First-principles data

When the (001) surface of Ba2Ca2P2O [I4/mmm] is calculated with r2SCAN+rVV10, the ionization energy is 2.37 eV.
We ran GW (G0W0 from r2SCAN) on mullite-type Al5O6(BO3) (start: r²SCAN) and found that its theoretical band gap is 8.35 eV.
When HfVO4 [C2/m] is calculated with r2SCAN, the density is 6.27 g/cm³, the energy above competing phases is 59 meV/atom and the cohesive energy is 6.89 eV/atom.
We ran r2SCAN on the (110) surface of half-Heusler TiNiSn [F-43m] (no spin) and found that its surface energy is 2.03 J/m².
We ran r2SCAN on Mn3Nb6O11 [P-3m1] and found that its density is 6.13 g/cm³, its energy above competing phases is -37 meV/atom and its cohesive energy is 6.35 eV/atom.
We ran r2SCAN on the (130) surface of Ti3SbN [Cmcm] and found that its surface energy is 1.09 J/m².
When the (001) surface of Hf4NiGa [P4/mcc] is calculated with r2SCAN, the work function is 4.23 eV.
When Ag2HgGeSe4 [I-4] is calculated with r2SCAN+rVV10, the volume is 26.2 Å³ per atom.
When SrCo3O6 [C2/m] is calculated with r2SCAN, the volume is 11.8 Å³ per atom.
When BaSn3S4 [Pm] is calculated with r2SCAN, the volume is 27.1 Å³ per atom.
We ran r2SCAN on ZrGeSb [P4/nmm] and found that its density is 7.46 g/cm³, its energy above competing phases is 3 meV/atom, its cohesive energy is 4.68 eV/atom and its states at Fermi level is 0.32 per eV per atom.
We ran r2SCAN+rVV10 on ordered GaSb0.25As0.75 [P-43m] and found that its shear modulus is 43 GPa and its Young's modulus is 107 GPa.
When ZrNbSe4 [P2/m] is calculated with r2SCAN+rVV10, the volume is 23.6 Å³ per atom.
When Na2Cu5Si4O14 [P-1] is calculated with r2SCAN+U+rVV10, the theoretical least direct gap is 2.47 eV.
We ran r2SCAN+U+rVV10 on Co3Al2Si3O12 [Ia-3d] and found that its shear modulus is 98 GPa and its Young's modulus is 250 GPa.
When FeO [I4/mmm] is calculated with r2SCAN+U, the density is 5.75 g/cm³ and the energy above competing phases is 28 meV/atom. As measured, FeO (wüstite, Fm-3m) has a density of 5.9 g/cm³.
When the (110) surface of ZrRhSb [F-43m] is calculated with r2SCAN, the surface energy is 1.70 J/m².
When LiFeAlH6 [R3] is calculated with HSE06, the theoretical band gap is 3.24 eV.
We ran r2SCAN+D4 on S2Br2 [Aea2] and found that its magnetic moment is 0.00 μB per atom.
When Cu2V2O7 [P-1] is calculated with r2SCAN+U, the magnetic moment is 0.00 μB per atom.
We ran r2SCAN+U on MgMnF5 [C2/c] and found that its magnetic moment is 0.00 μB per atom.
We ran r2SCAN+rVV10 on MgHgSeS [R3m] and found that its formation energy is -0.88 eV per atom.
When Hf6N5 [C2/m] is calculated with r2SCAN, the magnetic moment is 0.00 μB per atom.
When Sc2Mn3Cu9Sb7 [P-6] is calculated with PBEsol+DMFT at 600 K with a fixed double counting, paramagnetic, the paramagnet's gap by DMFT is 0.0 eV, the largest instantaneous local moment along one axis by DMFT is 3.84 μB and the paramagnet's largest lasting local moment along one axis by DMFT is 3.75 μB.